| compound | system | method | remark | valence band maximum of MoS<sub>2</sub> relative to the vacuum level below the polar layer [eV] | CBO (MoS<sub>2</sub> CBM minus polar-layer CBM) [eV] | conduction band minimum of MoS<sub>2</sub> relative to the vacuum level below the polar layer [eV] |
|---|---|---|---|---|---|---|
| ML MoS<sub>2</sub> atop polar ML α-In<sub>2</sub>Se<sub>3</sub> | √7×√7 on 2×2 cells, rotated by 19°, the polar layer strained to fit, the polar layer's dipole away from MoS2, which lies on its sixfold side | optB86b-vdW | not checked against measurements | -5.107 | 1.352 | -3.343 |
| monolayer MoS2 on a polar monolayer of CuBiP2S6 | 2×2 on 1×1 cells, the polar layer strained to fit, the polar layer's dipole towards MoS2, which lies on its side with the Cu | optB86b-vdW | not checked against measurements | -6.226 | -0.280 | -4.547 |